Computed values

| formula | case | functional | remark | quadrupole coupling C_Q of ⁶⁷Zn [MHz] |
|---|---|---|---|---|
| amorphous In-Ga-Zn-O (In:Ga:Zn = 3:1:1) | Zn atom (bonded to 4 O; 3.78 Å from the defect) at an O vacancy holding two H (charge +2; as one H on metal and a hydroxyl; the missing O was bonded to 3 In and 1 Ga; nearest metals Ga at 1.7 Å, In at 2.3 Å, In at 2.6 Å, In at 2.9 Å and In at 3.3 Å) | LAK on r2SCAN geometries | such values missed their lab check; a learned potential made the glass | -30.0 |
| amorphous InGaZnO4 quenched at 3 K/ps | Zn atom (bonded to 5 O at 1.99 to 2.19 Å), defect-free, melt-quenched sample 8 | HSE06 on r2SCAN geometries | such values missed their lab check; a learned potential made the glass | -16.8 |